## Pd₈Mn₂Ta [C2/m]
DFT-r2SCAN results
resistivity–mean free path product along the worst axis: 31.4 ×10⁻¹⁶ Ω m²

## ZnLa₂O₄ [C2/m]
DFT-r2SCAN results
calculated density: 5.73 g cm⁻³

## NiBiSr₂O₆ [I4/m]
r2SCAN+U results
site-resolved magnetic moment (Ni): 1.07 μB

## Sr4Mn3O10 [Cmce]
r2SCAN+U results
electron occupation of the 3d subshell per manganese atom: 4.8
mean energy of the filled manganese 3d states measured from the valence band edge: -3.71 eV
electron occupation of the 2p subshell per oxygen atom: 5.1
mean energy of the filled oxygen 2p states measured from the valence band edge: -2.21 eV

## BiDy₂K₃Te₆ [C2/m]
r2SCAN+rVV10 results
E_f: -1.34 eV per atom

## Sn₃BaTe₄ [Cmmm]
r2SCAN+rVV10 results
stiffness matrix element C44: 10.0 GPa
stiffness matrix element C55: 54.4 GPa
stiffness matrix element C66: 10.2 GPa

## L12 Pt₃Mn [Pm3̄m]
DFT-r2SCAN results
volume-normalized absorption cross section of a small nanosphere in water (400–700 nm): 10 μm²/μm³
volume-normalized absorption cross section of a small nanosphere in water (700–1350 nm): 4.5 μm²/μm³

## Tl₃LaB₄O₁₂ [R32]
DFT-r2SCAN results
energy above the ground-state hull: 33 meV/atom
energy of cohesion: 5.53 eV per atom
calculated density: 6.61 g cm⁻³
formation energy with SOC: -2.065 eV per atom

## Sn₂Be₂AsP₃ [C2]
DFT-r2SCAN results
energy separation ΔE to the next valence band: 0.05 eV

## melilite-type BeCa₂Si₂O₇
r2SCAN + SOC results
spin splitting ΔEVB: 1 meV
CB spin splitting: 0.00 meV

## Ga₂Se₂S [Cc]
DFT-r2SCAN results
shear modulus μ: 25.1 GPa
elastic modulus: 61.2 GPa
Poisson ratio: 0.22
calculated density: 4.56 g cm⁻³
bulk modulus: 35.1 GPa
universal elastic anisotropy index: 0.42

## C₈H₂₄Ge₄MnN₂S₁₀ [I4̄]
r2SCAN+rVV10 results
electron occupation of the 3p subshell per sulfur atom: 4.6
mean energy of the filled sulfur 3p states measured from the valence band edge: -2.51 eV